Simulation summary

When In4Ga3P3As4 (No. 160) (-3% uniaxial strain along [0001]) is calculated with PET-OMat-S (machine-learned potential), the lowest ω_opt(Γ) (< 0 if imaginary) is 27.65 cm⁻¹.